When a neutral missing Cu atom (VCu) (14-fold site) in tetragonal MgTiCu4 (P4/mmm) (24-atom supercell) is calculated with AM05, the DOS within ~0.4 eV of EF is 0.633 states/eV per atom, the spin polarization ratio near the Fermi energy is 2.99 % and the largest on-site spin moment is 0.179 Bohr magnetons. When orthorhombic RhAuCu14 (Amm2) is calculated with DFT-HSE06, the DOS within ~0.4 eV of EF is 0.262 states/eV per atom. When a Li-for-Ga substitution (LiGa) in Ta2GaC MAX phase (P63/mmc) (1 out of 8) is calculated with SOGGA11, the DOS within ~0.4 eV of EF is 0.351 states/eV per atom. When orthorhombic Pd11SiIn4 (Immm) (intermediate defect pair) is calculated with DFT-PBEsol, the DOS within ~0.4 eV of EF is 0.387 states/eV per atom. We ran DFT-HSE06 on a Fe-for-Mn substitution (FeMn) in L12 MnPt3 (1 out of 8) (remark: doubtful) and found that its DOS within ~0.4 eV of EF is 0.474 states/eV per atom. When a neutral Te vacancy in YScCTe (P63mc) (32-atom cell) is calculated with DFT-PBEsol, the DOS within ~0.4 eV of EF is 0.384 states/eV per atom. When a neutral missing Te atom (VTe) (site 2 of 2) in rhombohedral Mn2TiCrTe6 (R3) (30-atom supercell) is calculated with SCAN+rVV10, the DOS within ~0.4 eV of EF is 0.456 states/eV per atom, the spin polarization ratio near the Fermi energy is 27.15 %, the total spin magnetic moment of the cell is 8.881 Bohr magnetons and the largest on-site spin moment is 4.215 Bohr magnetons. When a neutral missing Pt atom (VPt) (next to 8 Ni and 4 Pt) in monoclinic NiPt (C2/m) (32-atom supercell) is calculated with DFT-PBEsol (remark: doubtful: it relaxed to a cell whose proportions differ from the given one's by over 8%), the DOS within ~0.4 eV of EF is 1.489 states/eV per atom, the spin polarization ratio near the Fermi energy is -41.99 %, the total spin magnetic moment of the cell is 15.71 Bohr magnetons and the largest on-site spin moment is 0.836 Bohr magnetons.